{"compound": "AlCr5Ta6", "space_group": "Immm", "method": "r²SCAN", "remark": "metallic, and in good metals electrons carry most of the heat", "bulk over shear modulus": 2.74, "longitudinal sound speed [km/s]": 4.93, "transverse sound speed [km/s]": 2.44, "mean sound speed [km/s]": 2.74, "Debye temperature [K]": 331, "minimum lattice thermal conductivity [W/(m K)]": 0.90}
{"compound": "As6Cu7O24Pb2", "space_group": "P-1", "method": "r²SCAN", "elastic constant (C24) [GPa]": 11.5, "elastic constant (C25) [GPa]": -6.2, "elastic constant (C26) [GPa]": 0.9, "elastic constant (C34) [GPa]": 0.1, "elastic constant (C35) [GPa]": -5.8, "elastic constant (C36) [GPa]": 5.2}
{"compound": "Ag4Ge2Te5", "space_group": "R-3m", "method": "r2SCAN+rVV10", "interband ε2 (0.5 eV)": 46, "interband ε2 (0.75 eV)": 27, "interband ε2 (1 eV)": 17, "interband ε2 (1.25 eV)": 15, "interband ε2 (1.5 eV)": 19, "interband ε2 (2 eV)": 25}
{"compound": "Ag6Cl12Ti", "space_group": "R-3", "method": "r2SCAN+rVV10", "energy of formation [eV per atom]": -0.96}
{"compound": "Ag8Ca3Pd", "space_group": "R3m", "method": "r²SCAN", "energy of formation [eV per atom]": -0.22}
{"compound": "Br3ClCs2Hg", "space_group": "Immm", "method": "r2SCAN+rVV10", "energy above hull [meV/atom]": 8, "cohesive energy [eV/atom]": 2.67, "density [g/cm³]": 4.70, "formation energy with spin-orbit coupling [eV/atom]": -1.510}
{"compound": "pyrochlore samarium stannate", "method": "r²SCAN", "distance to the next valence band [eV]": 0.00}
{"compound": "Ir4MgYZr2", "space_group": "R-3m", "method": "r²SCAN", "computed band gap [eV]": 0.00}
{"compound": "Ca2CeH8", "space_group": "Immm", "method": "r2SCAN shifted to the HSE06 gap", "refractive index at 589 nm (along a)": 3.08, "refractive index at 589 nm (along b)": 2.86, "refractive index at 589 nm (along c)": 2.61}
{"compound": "Al2O9SbSr3", "space_group": "P-3m1", "method": "r²SCAN", "energy of formation [eV per atom]": -2.81}
{"compound": "LaPt3B", "space_group": "P4mm", "method": "r²SCAN", "states at Fermi level with spin-orbit coupling [per eV per atom]": 0.12, "cohesive energy with spin-orbit coupling [eV/atom]": 6.03}
{"compound": "Cu2C2N3H2Br2", "space_group": "C2/c", "method": "r2SCAN shifted to the HSE06 gap", "onset of direct absorption at 10 per μm [eV]": 1.71}
{"compound": "TiVCrMn", "space_group": "P4mm", "method": "r²SCAN", "mean Bader charge (Ti) [e]": 0.99, "mean Bader charge (V) [e]": 0.48, "mean Bader charge (Cr) [e]": -0.64, "mean Bader charge (Mn) [e]": -0.82}
{"compound": "Ni4Sn6Sr", "space_group": "I-42m", "method": "r²SCAN", "states at the Fermi level per eV per atom of its element (Sr 4d)": 0.37, "states at the Fermi level per eV per atom of its element (Ni 3d)": 0.62, "states at the Fermi level per eV per atom of its element (Sn 5s)": 0.11, "states at the Fermi level per eV per atom of its element (Sn 5p)": 0.36}
{"compound": "InSe2Ti", "space_group": "P-6m2", "method": "r²SCAN", "resistivity times mean free path along worst axis [×10⁻¹⁶ Ω m²]": 48.8, "spin polarisation of current [%]": -24}
{"compound": "bismuth copper oxyselenide", "space_group": "P4/nmm", "method": "r²SCAN", "r2SCAN gap without the coupling [eV]": 0.56, "expt.": "band gap 0.8 eV (ZrCuSiAs type)"}
{"compound": "Ba2MgPd", "space_group": "R3m", "method": "r2SCAN+rVV10", "mean Bader charge (Ba) [e]": 0.75, "mean Bader charge (Mg) [e]": 0.89, "mean Bader charge (Pd) [e]": -2.38}
{"compound": "Cu2PPd2", "space_group": "Ccc2", "method": "r²SCAN", "colour CIELAB (L*)": 74, "colour CIELAB (a*)": -1, "colour CIELAB (b*)": 1, "colour CIELAB (C*)": 1}
{"compound": "AuIrSb4", "space_group": "P21/c", "method": "r²SCAN", "unscreened plasma energy of free electrons [eV]": 2.04, "least unscreened plasma energy over polarisations [eV]": 1.80, "lowest plasmon [eV]": 16.76, "sunlight absorbed by an opaque piece [%]": 44, "daylight through a 10 nm film [%]": 15, "width of hyperbolic range [eV]": 0.00}
{"compound": "Fe6Ge6Sr", "space_group": "P6/mmm", "method": "r²SCAN", "mean Bader charge (Sr) [e]": 1.20, "mean Bader charge (Fe) [e]": 0.17, "mean Bader charge (Ge) [e]": -0.37}
{"compound": "Ga3In2Sn", "space_group": "C2/c", "system": "Sn-119 Mossbauer data", "method": "r²SCAN", "isomer shift against CaSnO3 or SnO2 (Sn) [mm/s]": 2.76, "quadrupole splitting (Sn) [mm/s]": -0.44, "field gradient Vzz (Sn) [×10²¹ V/m²]": 5.13, "field gradient's asymmetry (Sn)": 0.53}
{"compound": "In2NbZr", "space_group": "P4/mmm", "method": "r²SCAN", "electrons per atom (filled shells, In 5p)": 2.2, "band centre from the Fermi level (filled shells, In 5p) [eV]": -3.14}
{"compound": "As2EuO8Sr2", "space_group": "R-3m", "method": "r²SCAN", "site moments (Eu) [μB]": 6.82}
{"compound": "AgF12Rb6", "space_group": "R-3", "method": "r²SCAN", "magnetisation [T]": 0.028}